Within r2SCAN, Ge2 Si1 (#74) is found to have a mean atomic volume of 21.9 Å³/atom.
Within r2SCAN+rVV10, AgGaSn2Bi4 (R3m) is found to have a net magnetic moment μ of 0.00 μB per atom.
Within r2SCAN+rVV10, Ge1 Mn1 S3 (#2) is found to have a volumetric mass density of 3.54 g/cm³, a decomposition energy (negative if stable) of 39 meV/atom and a cohesive energy (E_coh) of 4.01 eV per atom.
Within r2SCAN+U, LuNiO3 (Pnma) is found to have a formation energy per atom of -2.48 eV per atom.
Ag4 S3 Zn1 (#9) was studied in r2SCAN+rVV10, where its volumetric mass density equals 6.37 g/cm³, its decomposition energy (negative if stable) equals 59 meV/atom and its cohesive energy (E_coh) equals 3.21 eV per atom.
Within r2SCAN+rVV10, Bi1 Sb1 Se4 (#2) is found to have a calculated lowest direct bandgap of 0.92 eV.
Ag1 Cr2 Cu1 Mn2 O8 (#44) was studied in r2SCAN+U, where its net magnetic moment μ equals 0.86 μB per atom.
Within r2SCAN, Hf1 O4 Pd1 (#10) is found to have a formation energy per atom of -2.08 eV per atom.
Within r2SCAN, Gd1 In1 O2 (#12) (remark: the magnetic order is undecided) is found to have a net magnetic moment μ of 0.00 μB per atom.
Ca1 Ga2 Rh1 (#63) was studied in the RPA on formation and cohesion (on r2SCAN's orbitals), where its E_f (RPA) equals -0.62 eV per atom and its RPA atomization energy per atom equals 3.78 eV per atom.
Cu3 Fe1 Ga2 O9 Rh2 (#187) was studied in r2SCAN+U, where its bulk modulus B equals 186 GPa.
Within r2SCAN+rVV10, Co2 Ge1 Te5 (#62) is found to have a formation energy per atom of -0.17 eV per atom.